First-principles data

Mg5ZnO6 (space group P4/mmm), (001) plane strained biaxially by +1%
functional: RS-DDH
calculated E_g^dir: 6.486 eV